Computed values

compound, space group, theory, result
CaZrTi2O7, C2, DFT-r2SCAN, bulk over shear modulus 3.27; longitudinal sound speed 6.87 km/s; transverse sound speed 3.20 km/s; mean sound speed 3.61 km/s; Debye temperature 445 K; minimum lattice thermal conductivity 1.3 W/(m K)
Zr3PdZn3, Imm2, DFT-r2SCAN, mean Bader charge (Zr) 1.19 e; mean Bader charge (Pd) -1.26 e; mean Bader charge (Zn) -0.77 e
orthorhombic ordered Mg₀.₂Zn₀.₈, Cmcm, DFT-r2SCAN, elastic constant (C44) 17.2 GPa; elastic constant (C55) 18.7 GPa; elastic constant (C66) 35.0 GPa
Y2Ta4Zn3C3, C2/c, DFT-r2SCAN, plasma frequency 2.31 eV; rms Fermi velocity 2.83 ×10⁵ m/s; resistivity times mean free path 28.3 ×10⁻¹⁶ Ω m²; lowest plasma frequency 2.05 eV; highest plasma frequency 2.66 eV; resistivity times mean free path along best axis 22.8 ×10⁻¹⁶ Ω m²